{"compound": "TaRu3", "space_group": "P63/mmc", "method": "r2SCAN meta-GGA", "remark": "without LO-TO splitting", "highest-frequency Γ mode without LO–TO splitting [1/cm]": 232}